First-principles data

Formula  Space group  System  Method  Remark  Result
Ca₃Pt₂Ga₉  C2/m  neutral vacancy on the calcium sublattice (12-fold site), 28-atom cell, from the pure elements  optPBE-vdW  doubtful: it includes the strain energy of another functional's geometry  formation energy E_f 2.04 eV
Ti2RhN  R-3m  P substituting for N, 1 in 7  HSE06  -  ΔE_sub 3.29 eV
Mg₃Pt₁₂Ge  P4/mmm  neutral antisite magnesium on the platinum sublattice (site 3 of 5), 32-atom cell, from the pure elements  HSE06  doubtful: it includes the strain energy of another functional's geometry  formation energy E_f -0.78 eV
NiBi2  Pa-3  -  r2SCAN+rVV10  -  N(E) within ~0.4 eV of EF 0.515 states/eV per atom
La₆IrCo  R3̄  nickel on the cobalt site, 1 in 4  MACE-MPA-0 (machine-learned potential)  -  ΔE_sub -0.14 eV
Mg₄RhPd₂Au(112̄0) surface  R3̄m  6.7 Å film  r²SCAN  doubtful  N(E) within ~0.2 eV of EF 0.415 states/eV per atom
Ga4Al4As7Sb  Cm  neutral Al vacancy (site 1 of 4), 32-atom cell, from the pure elements  LDA  doubtful: it includes the strain energy of another functional's geometry  formation energy E_f 3.76 eV
Ti₂VSi₂(100) surface  P4/mbm  6.4 Å film  PBEsol+SOC  -  WF 4.10 eV